Calculated properties

We ran r2SCAN+rVV10 with HSE06 band edges on a chromium dioxide (100) [P4_2/mnm]/barium orthoplumbate (001) [I4/mmm] stack (remark: this method failed a lab check: a barrier's change between two metals on one substrate) and found that its electron Schottky barrier is 1.59 eV and its hole Schottky barrier is 0.82 eV.
We ran r2SCAN+rVV10 on strontium bismuth tantalate (100) [Cmc2_1] with a HfW2(100) [Fd-3m] overlayer (remark: this method failed a lab check: work of separation) and found that its W_sep is 4.91 J m-2.